Simulation summary

Within HSE06, the (11-20) surface of YRhAl4Ge2 (space group R-3m) (10.2 Å film) (remark: doubtful) is found to have an average DOS within approximately ±0.2 eV of the Fermi level of 0.261 states/eV per atom.
Within r²SCAN+D3(BJ), 4Hc-TaSe2 is found to have a lattice parameter a of 3.448 Å and a unit-cell edge length c of 25.68 Å. Experimentally, it has a = 3.434 Å (4Hc).
Within r2SCAN, B_C (9-fold site) in CrTiC (space group P-62m, #189) (1 out of 9) (remark: doubtful: the average over energy may be far from the value at the Fermi level itself, and can even change the other way) is found to have an average DOS within approximately ±0.4 eV of the Fermi level of 0.321 states/eV per atom.
Ga2Mg4N(110) (space group I4_1/amd, #141) (film 7.5 angstroms in thickness) was studied in r²SCAN+D4 (remark: doubtful: it includes the strain energy of another functional's geometry), where its specific surface energy equals 1.36 J m⁻².
CaBaSi(010) (space group Pnma, #62) (film 7.5 angstroms in thickness) was studied in r²SCAN+D3(BJ)-ATM, where its valence band maximum below the vacuum level equals 2.86 eV.
Within r2SCAN, Zr4NS (space group I41md) is found to have a lattice parameter a of 7.977 Å, a unit-cell edge length c of 7.009 Å, a ρ of 6.121 g cm⁻³, an average nearest-neighbour interatomic distance of 2.304 Å and a closest atom–atom distance of 2.275 Å.
A neutral Nb vacancy in a sheet of NbMoSe4 (36-atom cell) was studied in r2SCAN, where its workfunction equals 5.38 eV.
Within HSE06, the (110) surface of ZnO (space group I4/m) (17.4 Å film) is found to have a specific surface energy of 0.50 J m⁻².
O substituting for S (site 2 of 2) in BaHf4S8 (space group R-3m) (1 in 16) was studied in vdW-DF-cx (remark: doubtful: it includes the strain energy of another functional's geometry), where its energy of substitution equals -2.21 eV.
Within HISS, CsIF6(11-20) (space group R-3, #148) (film 16.2 angstroms in thickness) is found to have an electron affinity (EA) of 2.75 eV.
Within PBEsol, PtPd3 (space group P-6m2) is found to have an average DOS within approximately ±0.4 eV of the Fermi level of 1.700 states/eV per atom.
TlF3(010) (space group Pnma, #62) (film 10.6 angstroms in thickness) was studied in HSEsol, where its computed energy gap equals 3.46 eV.